Computed values

According to DSH, Be2BO3F (R-3c) has a calculated maximum gap around the Fermi energy of 11.29 eV and a calculated energy gap between occupied and unoccupied states of 11.29 eV.
At the r²SCAN level, the (11-20) TaTiSi2 surface (R-3m, rhombohedral) (7.1 Å thin film) shows a work function of 4.6 eV.
According to HSE06, the (100) MgCdZn2O4 surface (I-4m2, tetragonal) (6.6 Å thin film) has an ionization potential of 5.2 eV.
At the PBEsol level, the (10-11) Ta6Al7 surface (R-3m, rhombohedral) (4.4 Å thin film) shows a specific surface energy of 2.2 J m-2.